{"formula": "ZnInGaO4", "sg": "R3m", "case": "Se on O's site, on the 3a site with 1 Ga + 3 Zn neighbours at a mean 1.98 Å, in the growth that favours it most, with chemical potentials relative to the elements of 0 eV for Se and -1.58 eV for O", "xc": "r2SCAN with HSE06 band edges", "remark": "an unsure finite-size correction; a lower state may be missing; not checked against measurements", "defect formation energy at the valence band maximum (q = +6) [eV]": -3.77}
{"formula": "wurtzite-type AlN with lanthanum substituted on 33.3% of the cation sites", "case": "zero external stress, random alloy modelled by one Al32La16N48 SQS", "xc": "LDA", "remark": "not checked against measurements", "a [Å]": 3.347, "unit-cell edge c [Å]": 5.349}
{"formula": "ring opening of adsorbed cyclo[C(C)CCHCHCH] to adsorbed CCHCHCHCC on the mixed Al/Ni-terminated NiAl(110) surface", "xc": "rev-vdW-DF2", "length of the breaking C-C bond at the TS [Å]": 2.24, "ν_imag of the transition state (magnitude, slab frozen) [cm⁻¹]": 100, "Bader charge on the adsorbate in the transition state (net) [e]": -2.37, "zero-point energy contribution to the forward activation barrier [eV]": -0.06}
{"formula": "the aqueous cleavage of the Si-N bond of Si(NH2)(OH)2-NHSiH3 (a cluster model of silicon nitride) by water", "case": "3 further explicit waters, in pure water, associative path", "xc": "ωB97M-V/C-PCM//B3LYP-D4", "remark": "this method missed its lab check", "Gibbs energy ΔG of the post-reactive complex relative to the reactants at infinite separation (25 °C) [kJ mol⁻¹]": -27.3}
{"formula": "In2O3 in the amorphous state", "case": "In atom (bonded to 5 O; 3.94 Å from the defect) at interstitial H (charge -1; as a hydroxyl; nearest metals In at 2.6 Å, In at 2.7 Å, In at 2.7 Å, In at 3.2 Å and In at 3.2 Å)", "xc": "HSE06 on r2SCAN geometries", "remark": "such values missed their lab check, which had only other elements; a learned potential made the glass; it may ionize in a larger cell; metals trap two of the electrons, and in HSE06 such forms are almost never as stable as charge +1; includes a lasting rearrangement of the glass", "¹¹⁵In quadrupole coupling C_Q (eQV_zz/h) [MHz]": 294}
{"formula": "alpha-quartz silica", "case": "pair made of phosphorus at the silicon position and magnesium at the silicon position, charge -1, atom: Mg with 4 O at 1.86 to 1.97 Å, part of the defect", "xc": "r2SCAN ΔSCF", "remark": "such values missed their lab check, which had only other elements; the frozen core may make Mg's shifts 10 to 20% too large", "ΔEB(Mg 2p) relative to Mg_Si (q = -2) [eV]": 1.29, "Mg 2p BE shift due to initial-state effects, relative to the Mg-on-Si defect at q = -2 [eV]": 1.25, "Mg 2p XPS shift due to final-state effects (referenced to magnesium substituting for silicon in the -2 charge state) [eV]": 0.04}
{"formula": "hexagonal MoS2 (2H, P63/mmc) with 12.5% Ta occupancy of the Mo site (2.3×10²¹ Ta atoms/cm³)", "case": "bulk layered host at its undoped r2SCAN+rVV10 lattice constants, regularly spaced neutral dopants, without spin-orbit effects", "xc": "r2SCAN on r2SCAN+rVV10 geometries", "remark": "not checked against measurements", "shift with doping of the lowest-lying state of the split conduction band minimum (CBM) [eV]": 0.078, "fraction of conduction-band-edge spectral weight in the lowest of the split levels [%]": 69, "shift with doping of the next-to-lowest level of the split conduction band minimum (CBM) [eV]": 0.169, "spectral weight of the second-lowest level of the split conduction band edge [%]": 20}
{"formula": "Si dangling bond with two Si and one O back bonds near the Si(001)/Al2O3 interface", "case": "0.6 Å into the Si from interface 1, the upper (001) face of Si against Al2O3, total charge 0, reaction: Si• + H2O → Si-OH + H", "xc": "HSE", "remark": "one path at one site in one model; the released atom ends up bonded, not free; an end point may not be fully relaxed; the path dips below its start; not checked against measurements", "ΔEIS vs. DB⁰ + H2O(g) [eV]": 0.03}